DFT results

aqueous-phase hydrolysis of the Ge-O linkage by water in the Ge(OH)-OGeOH cluster representing GeO, 3 additional explicit water molecules, pure water, associative mechanism; ωB97M-V/C-PCM//B3LYP-D4 (remark: this method missed its lab check); Gibbs energy of the reactant complex relative to the separated reactants (25 °C): 22.2 kJ/mol; Gibbs energy of the first intermediate relative to the separated reactants (adduct, 25 °C): -10.8 kJ/mol; Gibbs energy of the second transition state relative to the separated reactants (3 H transfers, 25 °C): 29.3 kJ/mol; Gibbs energy of the second intermediate relative to the separated reactants (adduct, 25 °C): -1.8 kJ/mol; Gibbs energy of the third transition state relative to the separated reactants (Ge-O forms and Ge-O breaks, 25 °C): 15.7 kJ/mol; Gibbs energy of the product complex relative to the separated reactants (25 °C): 0.2 kJ/mol
amorphous In-Ga-Zn-O (In:Ga:Zn = 3:2:1), O atom (of a hydroxyl; neighbours Ga at 1.90 Å (which has 5 O), Zn at 1.95 Å (4 O), In at 2.65 Å (6 O); H at 1.002 Å; 1.0 Å from the defect) at interstitial H (charge -1; as a hydroxyl; nearest metals Ga at 2.4 Å, Ga at 2.5 Å, Zn at 2.5 Å, In at 2.7 Å and In at 2.7 Å); LAK on r2SCAN geometries (remark: such values missed their lab check; a learned potential made the glass; it may ionize in a larger cell; metals trap two of the electrons, and in HSE06 such forms are almost never as stable as charge +1); quadrupole coupling C_Q of ¹⁷O: 4.25 MHz; field-gradient asymmetry η: 0.62
zinc monoxide, silver–vacancy defect pair (AgZn–VZn), ground-state structure at each charge state q; r2SCAN meta-GGA (remark: not checked against measurements); transition level above valence band (-1/-2): 0.72 eV; pressure coefficient of the transition level's height above the valence band (-1/-2): 20 meV/GPa; pressure coefficient of the transition level's depth below the conduction band (-1/-2): -10 meV/GPa
Mg_W at the (114)[1-10] symmetric tilt grain boundary in C11b WSi2, solute at the most compressed W site of the GB, 1 atom per 0.82 nm²; r2SCAN meta-GGA (remark: not checked against measurements); segregation energy from a substitutional site in bulk WSi2 (negative if bound): -0.28 eV
O vacancy near the Al2O3/As-terminated GaAs(001) interface, 4.7 Å into the amorphous Al2O3 from interface 1, the upper (001) face of GaAs terminated in arsenic, at a site bonded to 2 aluminum atoms; r2SCAN meta-GGA (remark: one site in one model; one charge is only metastable; the same calculation in HSE06 missed its lab check); transition level above valence band of GaAs (+1/0): -1.17 eV
diffusion of the interstitial C along the coincidence interface of Si-terminated CoSi2(111) with Si-terminated 3C-SiC(111), coincidence-site match of 9:13 surface cells, θ = 13.9°, SiC strain 1.5%, 1.5%; DFT (PBEsol) (remark: the same calculation in r2SCAN missed its lab check; an idealized interface); migration barrier (along [-101]): 2.85 eV; migration barrier (along [1-21]): 2.85 eV
one Cd atom on a free-standing octahedral (1T) HfS2 monolayer missing one S atom from the upper face and a nearest S atom from the lower face, adsorbed state, 46-atom supercell of the sheet; HSE06+rVV10 on r2SCAN+rVV10 geometries (remark: the spin state depends on the k-mesh); highest filled level relative to the vacuum (on the atom's side): -4.79 eV; lowest empty level relative to the vacuum (on the atom's side): -4.46 eV
Ni(tmeda)Cl2 adsorbed on Al/Ni-terminated NiAl(110) precovered with 3.0 CH3CH(CH2)CH3 per nm², 1.64 nm² cell, tmeda: tetramethylethylenediamine; rev-vdW-DF2; shortest bond from adsorbate Cl to surface Ni: 2.54 Å; shortest bond from adsorbate Cl to surface Al: 2.37 Å; longest Ni-N bond length within the adsorbate: 2.13 Å; longest C-N bond length within the adsorbate: 1.48 Å; C-C bond length within the adsorbate: 1.51 Å; longest Ni-Cl bond length within the adsorbate: 2.37 Å
silicon (100)-(2×1) with each dimer atom bonded to one hydrogen, after 6.8 per nm² of the hydrogen is replaced by chlorine, one impact of a neutral 25 eV Ar atom, incident along the surface normal, on a trajectory passing 1.95 Å from the Cl atom 1.9 Å above the top and 1.23 Å from the Si atom 2.5 Å below the top, substrate at 0 K, at the moment of maximum force on the projectile; RPBE on r2SCAN geometries (remark: not checked against measurements; one trajectory, not a mean); potential energy (relative to the slab at rest and the projectile far away): 14.61 eV
amorphous GaZnO_x (Ga/Zn = 5/1), O atom (bonded to 3 Ga; 2.64 Å from the defect) at interstitial H (charge +1; as a hydroxyl; nearest metals Ga at 2.4 Å, Ga at 2.5 Å, Ga at 2.5 Å, Zn at 3.0 Å and Ga at 3.1 Å); LAK on r2SCAN geometries (remark: such values missed their lab check; a learned potential made the glass); quadrupole coupling C_Q of ¹⁷O: 5.24 MHz
amorphous In-Zn oxide (In:Zn = 1:5), O atom (bonded to 1 In and 3 Zn; 3.42 Å from the defect) at an O vacancy (charge +2; the missing O was bonded to 4 Zn; nearest metals Zn at 1.9 Å, Zn at 2.0 Å, Zn at 2.1 Å, Zn at 2.9 Å and Zn at 3.3 Å); r2SCAN meta-GGA (remark: not checked against measurements; a learned potential made the glass; without the cell's charged background, about 0.2 eV higher per unit of positive charge; with the core hole its sign may differ); initial-state O 1s binding-energy shift (relative to its element's mean in the defect-free film): 0.12 eV; initial-state O 1s binding-energy shift (relative to the same atom without the defect): -0.39 eV
monoclinic zirconium(IV) oxide, carbon–calcium defect pair (CO–CaZr), S = 1/2 center of charge -1 and roughly C1 symmetry, on the O site coordinated by 3 Zr at 2.09 Å on average; PBEsol on HSE06 geometries; net spin on all the C atoms: 0.63 electrons; net spin on all the Ca atoms: 0.00 electrons; net spin on all the O atoms: 0.25 electrons; net spin on all the Zr atoms: 0.12 electrons
bare (111)-oriented nickel surface, ordered monolayer of the alcohol C8H18O (R-OH → RO* + ½ H2, R = octyl), packing density 4.81 molecules/nm², 1 per supercell; rev-vdW-DF2 (remark: this kind of calculation missed its lab check; such changes were mostly too negative); change in work function on coating: -2.17 eV
W on Mo's site beside an adatom of H in free-standing monolayer 2H-MoTe2; r2SCAN+rVV10 (remark: the same atoms are lower as another defect; a lower bound, as the guest's own compounds aren't counted; not checked against measurements); formation energy when neutral (Mo-rich, with W from bcc W and H from H2 gas): 2.25 eV; formation energy when neutral (Te-rich, with W from bcc W and H from H2 gas): 1.59 eV
isolated Sn adatom at the A-type step (square microfacet) of Hf(0001); DFT (PBEsol) (remark: the same calculation in r2SCAN+rVV10 missed its lab check on metal adatoms); adsorption energy at the step's foot, from the free atom (negative if bound): -5.045 eV
reactant complex of the gas-phase oxidative addition Rh(EtCp)(CO) + CH3CH2I → Rh(C2H5)(EtCp)I(CO), S = 0; ωB97X-D3(BJ); entropy at 298 K and 1 bar relative to the separated reactants: -177.7 J/(mol K); total Hirshfeld charge on the first reactant's atoms: -0.17 e
o-Hf0.5Zr0.5O2(100)/a-SiO2 heterostructure, Si atom (bonded to 3 O at 1.60 to 1.68 Å and 1 Si at 2.34 Å; 3.3 Å from the defect's centre; 1.2 Å into the amorphous SiO2 from the interface) at an O vacancy with added Cl (charge -1; 0.1 Å into the amorphous SiO2 from the interface) in a stack; PBEsol ΔSCF on HSE06 geometries (remark: atoms' shifts narrowly missed their lab check; one small model of the interface; the alloy is an ordered stand-in; includes a wider rearrangement of the stack; atoms move off their sites; the frozen core made Si's shifts 12% too large in test molecules); core-level Si 2p binding-energy shift (relative to the mean line inside the amorphous SiO2 without the defect): -1.09 eV; initial-state part of the Si 2p shift (relative to the mean line inside the amorphous SiO2 without the defect): -0.21 eV; final-state (screening) part of the Si 2p shift (relative to the mean line inside the amorphous SiO2 without the defect): -0.88 eV
CHC/θ-CuAl2(101) (Al/Cu-terminated), supercell area of 1.41 nm²; rev-vdW-DF2; work function (0.7 per nm²): 4.46 eV; mean Bader charge per adsorbate (0.7 per nm²): -2.49 e; work function (2.8 per nm²): 4.18 eV; mean Bader charge per adsorbate (2.8 per nm²): -2.60 e; work function (4.3 per nm²): 4.02 eV; mean Bader charge per adsorbate (4.3 per nm²): -2.47 e
rhombohedral dibismuth triselenide (R-3m), strontium substituting for bismuth (SrBi); HSE06 hybrid DFT; distance from the Sr atom to its nearest neighbour, Se (charge -1): 3.03 Å; displacement of the Sr atom from the lattice site (charge -1): 0.02 Å
an extra Ir atom in amorphous GeS2, charge 0, mean over cells' lowest sites; r2SCAN meta-GGA (remark: a learned potential made the glass; the guest binds to a flaw of the glass in some cells); Bader charge of Ir: 0.03 e; net spin moment: 1 μB
addition reaction MoO2Cl2 + H2S → MoO(OH)(SH)Cl2 in the gas phase; PBE0-D3(BJ)//ωB97X-D3(BJ) (remark: not checked against measurements); activation enthalpy at 298 K (from separated reactants, singlet path): 69.9 kJ/mol
Cu(100) surface, no adsorbates or surface termination groups, reaction H2O → OH* + H* (dissociative adsorption), 1.01 nm² supercell; r2SCAN+rVV10; zero-point correction to the activation barrier (from the adsorbed state): -0.20 eV; zero-point correction to the transition-state energy (relative to the separated reactants): -0.13 eV; zero-point correction to the adsorption energy before reaction: 0.06 eV; zero-point correction to the reaction energy (from the separated reactants to the product): -0.11 eV
β-Si3N4 (0001) with surface densities of 6.0 nm⁻² for NH2 and 6.0 nm⁻² for NH, C atom (in a molecule with no bond to the surface; bonded to 2 H, N and C; one of 4 alike) of intact adsorbed Hf(NEtMe)4, adsorbate coverage of 0.67 per nm²; PBEsol ΔSCF on r2SCAN+rVV10 geometries (remark: its lab check passed, but had no case like this); core-level C 1s binding energy (from the vacuum level of the adsorbate-free surface, calibrated to one measured line): 290.28 eV
amorphous InZnO_x (In/Zn = 1/2), Zn atom (bonded to 5 O; to 4 O without the defect; 3.99 Å from the defect) at an O vacancy with one H 2.9 Å away (charge -1; as H on metal; the missing O was bonded to 1 In and 3 Zn; the metals nearest to the vacant site are Zn at 1.5 Å, Zn at 1.6 Å, Zn at 1.9 Å, In at 2.7 Å and In at 2.9 Å); HSE06 on r2SCAN geometries (remark: such values missed their lab check; a learned potential made the glass; metals trap two of the electrons, and in HSE06 such forms are almost never as stable as charge +1); quadrupole coupling C_Q of ⁶⁷Zn: -21.9 MHz
indium monophosphide, magnesium–phosphorus defect pair (MgIn–PIn), charge state -1; r2SCAN meta-GGA (remark: such values missed their lab check, which had only other elements; one k-point can split like atoms by about 0.3 eV); initial-state In 3d binding-energy shift from the perfect crystal (one atom 4.7 Å from the defect's centre, the lower in value of 2 sorts there): -0.44 eV; initial-state In 3d binding-energy shift from the perfect crystal (one atom 4.7 Å from the defect's centre, the higher in value of 2 sorts there): -0.16 eV; initial-state P 2p binding-energy shift from the perfect crystal (one atom 4.7 Å from the defect's centre): -0.20 eV; initial-state P 2p binding-energy shift from the perfect crystal (one atom 4.9 Å from the defect's centre): -0.58 eV; initial-state P 2p binding-energy shift from the perfect crystal (one atom 5.3 Å from the defect's centre): -0.18 eV
diffusion of the interstitial N along the coincidence interface of tetragonal MoSi2(110) with β-Si3N4(0001), coincidence-site match of 3:1 surface cells, θ = 29.9°, Si3N4 strain 3.1%, 2.8%; r2SCAN meta-GGA (remark: this method missed its lab check; an idealized interface); segregation energy from the same defect in bulk MoSi2 (negative if bound): -4.54 eV
As_Al near the Al2O3/In0.5Ga0.5As(001) heterointerface on the cation-terminated face, 3.2 Å into the amorphous Al2O3 from interface 1, the upper cation-terminated (001) face of In0.5Ga0.5As against Al2O3, at a site bonded to 4 O; HSE06 hybrid DFT (remark: one site in one model; one charge is only metastable; not converged with the cell's size; this method missed its lab check); transition level above valence band of amorphous Al2O3 (+1/0): 1.05 eV; transition level below conduction band of amorphous Al2O3 (+1/0): 4.39 eV
the aqueous cleavage of the Si-N bond of Si(NH2)(OH)2-N(SiH3)2 (a cluster model of silicon nitride) by water (helped by NH3), 3 further explicit waters, etchant at 1 mol/L, associative path; ωB97M-V/C-PCM//B3LYP-D4 (remark: this method missed its lab check); Gibbs energy of the product complex relative to the separated reactants (25 °C): -14.9 kJ/mol
α-cristobalite SiO2(101) slab bearing 4.9 NH2 per square nanometer of surface, band of the Si-N stretch of NH2 bonded to Si (mixed with the motion of the slab's own bonds; 7 modes per cell) at the reacting site before the step N-H* + HfCl4 → N-HfCl3* + HCl, 1.6 nm² surface cell; r2SCAN+rVV10 (remark: such values missed their lab check in r2SCAN+rVV10; one of several forms of this termination); harmonic wavenumber (intensity-weighted mean): 900 cm-1; harmonic wavenumber with D in place of H: 857 cm-1
hexagonal lanthanum sesquioxide, vacancy–hydrogen defect pair (Vac_O–H_i), charge -3, spin 1, on the O site with 4 La at a mean 2.39 Å, about C3v symmetry, nucleus: La with 7 O at 2.37 to 2.79 Å, 3.87 Å from the atom with the most spin, mean of 3 alike; HSE06 hybrid DFT (remark: hardly checked against measurements for such a metal; not fully relaxed; the orbital term is left out, and may be large; the isotropic part lacks core polarization); isotropic ¹³⁹La hyperfine coupling a: -0.03 MHz; axial ¹³⁹La hyperfine coupling b (A∥ = a + 2b): 1.49 MHz
vanadium(III) nitride (P-6m2), vacancy-mediated migration of palladium, substitutional on the N site, paired with V_N; optB86b-vdW on r2SCAN geometries (remark: not checked against measurements; an upper bound; activation energies built on it missed their lab check); migration barrier (within the (001) plane): 3.28 eV; upper bound on the migration barrier (in all three dimensions): 3.83 eV; top of the highest hop in which the guest moves (above the lowest guest-vacancy pair): 1.16 eV
TiN(100) (clean surface), Cl atom (bonded to In, and to Ti of the surface; one of 3 alike) of intact adsorbed InCl3, adsorbate coverage of 0.86 per nm²; PBEsol ΔSCF on r2SCAN+rVV10 geometries (remark: not checked against measurements; partly dissociated, with a bond stretched by over 18%); core-level Cl 2p3/2 binding-energy shift (relative to Cl bonded to In in gaseous InCl3, after adding the adsorbate-free surface's work function): -4.62 eV